Simulation summary

Formula, Symmetry, Theory, Remark, Mixing enthalpy with respect to Pm Ni6GeSi5 and Pm Pt6GeSi5 [meV atom⁻¹]
Ni4Pt2GeSi5, "Pm, No. 6", DFT (r2SCAN), doubtful: it includes the strain energy of another functional's geometry, 25.90